DFT results

amorphous SiO2 with 4.1 Si-CH3 per nm², O atom (in C5H2F6O2; bonded to H and C; donating an H bond to O) of reacted hexafluoroacetylacetone (enol) (turned into C6H5F6O2 (with CH3 from the slab, on Si)), coverage 0.69 per nm²
functional: HSE06 ΔSCF on r2SCAN+rVV10 geometries
remark: its lab check passed, but had no case like this; one small patch, and a learned potential made the glass; other products may be lower
core-level O 1s binding energy (from the vacuum level of the adsorbate-free surface, calibrated to one measured line): 538.56 eV
core-level O 1s binding-energy shift (relative to the substrate's own line): 1.28 eV

gaseous bis(1-dimethylamino-2-methyl-2-propoxo)nickel (Ni(dmamp)2), O atom (bonded to C and Ni; one of 2 alike), isolated molecule
functional: RPBE ΔSCF on r2SCAN+rVV10 geometries
remark: its lab check passed, but lacked some of these elements
core-level O 1s binding energy (from the vacuum level, calibrated to one measured line): 534.93 eV
core-level O 1s binding-energy shift (relative to O bonded to 2 H in gaseous H2O): -4.97 eV

amorphous Al2O3 with a surface OH density of 7.2 nm⁻², surface O atom (bonded to H, and to C of the adsorbate; donating an H bond to O; 1.1 Å below the adsorbate-free surface's top heavy atom) beside reacted HCHO (turned into CH3O2 (with OH from the slab, on Al)), coverage 0.90 per nm²
functional: r2SCAN ΔSCF on r2SCAN+rVV10 geometries
remark: one small patch, and a learned potential made the glass; the surface is metastable, as it has a lower form; other products may be lower
core-level O 1s binding energy (from the vacuum level of the adsorbate-free surface, calibrated to one measured line): 537.69 eV
core-level O 1s binding-energy shift (relative to the substrate's own line): 1.66 eV
initial-state part of the O 1s shift (relative to the substrate's own line): 1.04 eV
final-state (screening) part of the O 1s shift (relative to the substrate's own line): 0.62 eV

Si(100)-(2×1) with every dimer capped by one OH and one H, the OH groups aligned on one side of the row, O atom (in C3H7O; bonded to C, and to Si of the surface) of reacted acetone (turned into C3H7O (with H from the slab, on Si)), coverage 0.85 per nm²
functional: HSE06 ΔSCF on r2SCAN+rVV10 geometries
remark: other products may be lower
core-level O 1s binding energy (from the vacuum level of the adsorbate-free surface, calibrated to one measured line): 535.78 eV

GeO2 on Ge(110), mean line of the regular O atoms inside the amorphous GeO2 in a stack
functional: r2SCAN ΔSCF on HSE06 geometries
remark: one small model of the interface
core-level O 1s binding energy (from the valence band maximum of Ge, calibrated to one measured line): 531.46 eV

bare monoclinic ZrO2(-111), surface O atom (bonded to 3 Zr, and to Hf of the adsorbate; 0.5 Å below the adsorbate-free surface's top heavy atom) beside the adsorbed product of the step Hf(NEtMe)4 → Hf(NEtMe)3* + NEtMe*, coverage 0.75 per nm²
functional: PBEsol ΔSCF on r2SCAN+rVV10 geometries
remark: its lab check passed, but had no case like this; the product may have lower forms
core-level O 1s binding energy (from the vacuum level of the adsorbate-free surface, calibrated to one measured line): 535.19 eV
core-level O 1s binding-energy shift (relative to the substrate's own line): -0.14 eV

bare Co(0001), O atom (in CO; bonded to C) of reacted W(CO)6 (split into C5O5W (on Co) and CO (on Co)), coverage 1.19 per nm²
functional: RPBE ΔSCF on r2SCAN+rVV10 geometries
remark: its lab check passed, but had no case like this; other products may be lower
core-level O 1s binding energy (from the Fermi level, calibrated to one measured line): 531.88 eV

amorphous HfO2 and amorphous SiO2 between TiN(001) electrodes with 1.7 more O per nm², O atom (bonded to 4 Hf at 2.09 to 2.58 Å; 2.4 Å from the defect's centre; 4.0 Å into the amorphous HfO2 from the electrode's outer plane) at an O vacancy (4.5 Å into the amorphous HfO2 from the electrode's outer plane) in a stack
functional: LAK ΔSCF on r2SCAN geometries
remark: atoms' shifts narrowly missed their lab check; one small model of the interface; a lower structure may be missing; the oxide's binding energies are probably too high
core-level O 1s binding energy (from the Fermi level, calibrated to one measured line): 531.30 eV

bare Ge(100), with buckled dimers (p(2×2)), O atom (bonded to C, and to Ge of the surface) of intact adsorbed HCOOH, coverage 0.78 per nm²
functional: HSE06 ΔSCF on r2SCAN+rVV10 geometries
remark: less sure, as electrons probably drifted into a level that the hole pulls down
core-level O 1s binding energy (from the vacuum level of the adsorbate-free surface, calibrated to one measured line): 537.94 eV

O-terminated TiN(111) (1 ML of O on the sites of the next N layer, with H on one third of the O atoms), surface O atom (bonded to 3 Ti; 0.1 Å below the adsorbate-free surface's top heavy atom; one of 3 alike) beside reacted Sn(NMe2)4 (split into C6H20N3Sn (with H2 from the slab, with no bond to the surface) and C2H7N (with H from the slab, with no bond to the surface)), coverage 1.08 per nm²
functional: r2SCAN ΔSCF on r2SCAN+rVV10 geometries
remark: its lab check passed, but had no case like this; an idealized termination; other products may be lower
core-level O 1s binding energy (from the Fermi level, calibrated to one measured line): 530.07 eV

bare Pt(111), O atom (in C9H9O3Ru; bonded to C; O-C 1.15 Å) of the adsorbed product of the step Ru(dmbd)(CO)3 → C9H9O3Ru* + H* (Ru(dmbd)(CO)3 dissociates at a C-H bond of one of the diene's methyls; dmbd = 2,3-dimethylbutadiene), coverage 0.94 per nm²
functional: RPBE ΔSCF on r2SCAN+rVV10 geometries
remark: its lab check passed, but had no case like this; the program warned about the relaxation's electronic state; the product may have lower forms; a charge-transfer final state, so the main line may lie higher
core-level O 1s binding energy (from the Fermi level, calibrated to one measured line): 532.69 eV

Ru(0001) (clean surface), O atom (in CHO2; bonded to C, and to Ru of the surface) of reacted HCOOH (split into CHO2 (on Ru) and H (on Ru)), coverage 0.99 per nm²
functional: r2SCAN ΔSCF on r2SCAN+rVV10 geometries
remark: other products may be lower
core-level O 1s binding energy (from the Fermi level, calibrated to one measured line): 531.06 eV

(0001)-oriented wurtzite-phase ZnO, surface-hydroxylated to 5.6 bridging OH groups/nm², surface O atom (bonded to Zn, and to Hf of the adsorbate; 0.6 Å above the adsorbate-free surface's top heavy atom) beside the adsorbed product of the step O-H* + HfCl4 → O-HfCl3* + HCl, coverage 0.92 per nm²
functional: HSE06 ΔSCF on r2SCAN+rVV10 geometries
remark: its lab check passed, but had no case like this; the slab has an unscreened polarization field; the slab's own field lowers the top's lines by roughly 0.2 eV against the substrate's; the product may have lower forms
core-level O 1s binding energy (from the vacuum level of the adsorbate-free surface, calibrated to one measured line): 532.40 eV
core-level O 1s binding-energy shift (relative to the substrate's own line): -0.71 eV

hydroxylated monoclinic HfO2(-111) surface (2.3 terminal OH/nm², 2.3 bridging OH/nm²), O atom (bonded to O and 2 Hf of the surface) of adsorbed atomic O, coverage 0.76 per nm²
functional: HSE06 ΔSCF on r2SCAN+rVV10 geometries
remark: its lab check passed, but had no case like this; less sure, as electrons probably drifted into a level that the hole pulls down
core-level O 1s binding energy (from the vacuum level of the adsorbate-free surface, calibrated to one measured line): 537.58 eV
core-level O 1s binding-energy shift (relative to the substrate's own line): 2.39 eV

Ir(111) (clean surface), O atom (in C4MoO4; bonded to C; O-C 1.17 Å; one of 2 alike) of reacted Mo(CO)6 (split into C4MoO4 (on Ir) and 2 × CO (on Ir)), coverage 0.98 per nm²
functional: PBEsol ΔSCF on r2SCAN+rVV10 geometries
remark: its lab check passed, but had no case like this; other products may be lower
core-level O 1s binding energy (from the Fermi level, calibrated to one measured line): 530.94 eV

Mo(110) with half a monolayer of O adsorbed at three-fold hollows in a (2×1) pattern, surface O atom (bonded to 3 Mo; level with the surface's top heavy atom; one of 8 alike)
functional: PBEsol ΔSCF on r2SCAN+rVV10 geometries
core-level O 1s binding energy (from the Fermi level, calibrated to one measured line): 530.40 eV